Computed values

ordered Si3.5Ge0.5C3 (R3m) / DFT-PBEsol / electronic density of states near the Fermi level (within about 0.4 eV) 0.132 states/eV per atom